{"formula": "Σ7 (321)[-111] symmetric tilt grain boundary in bcc W", "case": "0 K tensile test along the boundary normal without Poisson contraction, 60-site bicrystal, smallest width 5.5 Å, boundary separation 13 Å, cutoff energy 450 eV, strain referenced to the pristine bicrystal length, tensile positive", "xc": "DFT-PBEsol", "stress along the loading direction at 0% strain [GPa]": -0.1, "stress along the loading direction at 3% strain [GPa]": 12.0, "stress along the loading direction at 6% strain [GPa]": 21.9, "stress along the loading direction at 9% strain [GPa]": 29.3, "stress along the loading direction at 10.5% strain [GPa]": 32.1, "stress along the loading direction at 11.25% strain [GPa]": 33.1}
{"formula": "interstitial B at the Σ5 (310)[001] symmetric tilt grain boundary in bcc Mo", "case": "B at one atom per 0.31 nm² of GB, loading along the GB normal at 0 K, no Poisson relaxation, 52-site bicrystal cell, narrowest dimension 5.2 Å, GB separation 13 Å, strain from clean bicrystal length L_0, σ > 0 in tension", "xc": "DFT-PBEsol", "stress along the loading direction at 15.75% strain [GPa]": 33.5}
{"formula": "perfect crystal of fcc Cu", "case": "(310) planes pulled apart along their normal at 0 K, in-plane lattice constrained, no shear, smallest repeat cell with slip ruled out, positive for tension", "xc": "DFT-PBEsol", "stress along the loading direction at 18% strain [GPa]": 21.7, "stress along the loading direction at 21% strain [GPa]": 23.0, "stress along the loading direction at 24% strain [GPa]": 24.0, "stress along the loading direction at 27% strain [GPa]": 24.6, "stress along the loading direction at 30% strain [GPa]": 24.8, "stress along the loading direction at 33% strain [GPa]": 24.9}
{"formula": "Cd solute occupying a host-atom site in the Σ5 (210)/[001] symmetric tilt GB of fcc Al", "case": "Cd at one atom per 0.18 nm² of GB, loading along the GB normal at 0 K, no Poisson relaxation, 32-site bicrystal cell, narrowest dimension 4.0 Å, GB separation 15 Å, strain from clean bicrystal length L_0, σ > 0 in tension", "xc": "DFT-PBEsol", "stress along the loading direction at 18% strain [GPa]": 8.7}